DFT results

At the HISS level, a film with its surfaces parallel to the (110) planes of CaCuGaLa (≈10 Å thick, Ca → Mg substitution at the outermost Ca sites) shows a calculated band gap of 0.0 eV.
According to HSE06, a neutral O vacancy (3-fold site) in La2ScPdO6 [C2/m] (30-atom cell, from the pure elements) (remark: doubtful: it includes the strain energy of another functional's geometry) has a formation energy of 1.2 eV.
At the PBEsol level, La₂NaSe₄Tl [P2/m] shows a lattice constant a of 7.538 Å, a lattice constant b of 4.349 Å, a lattice constant c of 7.661 Å, a density of 5.750 g/cm³, a mean distance to the nearest neighbour of 3.036 Å and a β of the conventional cell of 109.3 °.
At the HSE06 level, a (010) slab of Ag₂SiTe₃ [Cmc2₁] (3.8 Å thick layer) shows an electron affinity of 3.6 eV.
At the MACE-MPA-0 (machine-learned potential) level, a gallium-for-silver substitution in CuAl2-type AgIn₂ (1 out of 8) shows a substitution energy of 0.2 eV.
At the r2SCAN level, a (101) slab of PSnSr₄ [P4/mmm] (8.7 Å thick layer) shows a surface energy of 0.4 J/m².
At the LDA level, CaRb₂Se₄Sn₂ [C2/m] (remark: doubtful: it includes the strain energy of another functional's geometry) shows a formation energy of -1.0 eV per atom.
At the DSH level, a neutral carbon vacancy (site 3 of 5) in MgC₅P₂H₁₆O₉Cl₂ [P1̄] (70 atoms per supercell) shows a calculated widest gap near the Fermi level of 8.946 eV and a calculated gap between filled and empty levels of 8.946 eV.
At the r2SCAN level, a neutral oxygen vacancy (site 3 of 3) in BiClO₃Se [P2₁2₁2₁] (relative to the pure elements, supercell of 24 atoms) shows a formation energy of 2.5 eV.
At the rMS-RPBEl level, Br substituting for Se (site 5 of 5) in NbW3Se5Te3 [P1] (1 in 10) shows a density of states within about 0.4 eV of the Fermi level of 0.345 states/eV per atom.
According to PBEsol+D3(BJ), a cadmium-for-aluminum substitution (site 1 of 2) in Al₃As₄Ga [I4̄2m] (1 out of 12) (remark: doubtful: it includes the strain energy of another functional's geometry) has a substitution energy of 1.6 eV.
At the r2SCAN level, Tl2PdBr4 [P4/mmm] shows a lattice constant a of 7.497 Å and a lattice constant c of 4.340 Å.
At the SevenNet-0+D3(BJ) (machine-learned potential) level, a neutral molybdenum vacancy (site 2 of 2) in MoS₃SeW [Imm2] (relative to the pure elements, supercell of 24 atoms) shows a formation energy of 5.7 eV.
At the HSE06 level, AlCa₂Cu₄Zn₃ [P4̄m2] shows a density of states within about 0.4 eV of the Fermi level of 0.352 states/eV per atom.
According to r²SCAN+rVV10, a (112̄0) slab of C₄SiTaZr₂ [P3m1] (8.5 Å thick layer) has a surface energy of 1.8 J/m².
According to r2SCAN, Br₂Ca₃ClP [P4/mmm] has an elastic constant C44 of 20.40 GPa, a Poisson's ratio (Hill average) of 0.225, a longitudinal speed of sound in a polycrystal of 5.168 km/s, a transverse speed of sound in a polycrystal of 3.078 km/s and an elastic Debye temperature of 333.9 K.
At the MACE-MPA-0+D3(BJ) (machine-learned potential) level, Bi₂MgN₈Sb₂Zn₃ [P1] (remark: doubtful: it relaxed to a cell whose proportions differ from the given one's by over 8%) shows a shear modulus (Hill average) of 36.32 GPa, a Young's modulus (Hill average) of 99.33 GPa, a highest zone-centre vibration of the computed cell of 606.4 cm⁻¹, an energy of mixing from Mg2BiSbN4 and Zn2BiSbN4 in the Pmn21 structure of 0.009 meV/atom, a Poisson's ratio (Hill average) of 0.368 and a longitudinal speed of sound in a polycrystal of 4.978 km/s.
According to r²SCAN+rVV10, a neutral gold vacancy in AuLi₇N₂ [Cmmm] (relative to the pure elements, supercell of 40 atoms) has a formation energy of 0.8 eV.
At the HSE06 level, a copper-for-palladium substitution (site 2 of 4) in Pd₅Sr₄Zn₃ [P6̄m2] (1 out of 15) shows a density of states within about 0.4 eV of the Fermi level of 0.347 states/eV per atom.
According to PBEsol, a free-standing 2D crystal of Nb₃Te₈W has a work function of 5.1 eV.
At the r2SCAN level, Ba6Au2Al [Fmmm] shows a lattice constant a of 5.829 Å, a lattice constant b of 15.40 Å, a lattice constant c of 17.37 Å, a density of 5.302 g/cm³, a mean distance to the nearest neighbour of 3.439 Å and a shortest distance between two atoms of 3.399 Å.
At the rev-vdW-DF2 level, an iron-for-nickel substitution in Ge₄Ni₂Pd [R3̄m] (1 out of 8) shows a density of states within about 0.4 eV of the Fermi level of 0.397 states/eV per atom.
At the MS-B86bl level, a selenium-for-tellurium substitution (next to 3 Cd and 1 Hg) in Cd₂Hg₄MgTe₇ [Cm] (1 out of 21) shows a calculated gap between filled and empty levels of 0.077 eV.
At the mBEEF level, a neutral yttrium interstitial in Ge₂Mn₂Y [I4/mmm] (relative to the pure elements, supercell of 25 atoms) (remark: doubtful: it includes the strain energy of another functional's geometry) shows a formation energy of 4.6 eV.